Computed values

DFT (r2SCAN) run on C-type yttrium sesquioxide, calcium-hafnium pair (Ca(Y)–Hf(Y)), q = 0, sites: Y (6 O at 2.25–2.33 Å) and Y (6 O at 2.28 Å) finished: Bader charge of Y (one atom 3.3 Å from the defect's centre) = 2.20 e, Bader charge of O (one atom 3.7 Å from the defect's centre) = -1.44 e, Bader charge of O (mean over 2 atoms 3.9 Å from the defect's centre) = -1.46 e, Bader charge of Y (one atom 4.6 Å from the defect's centre) = 2.20 e, Bader charge of Y (one atom 5.2 Å from the defect's centre) = 2.20 e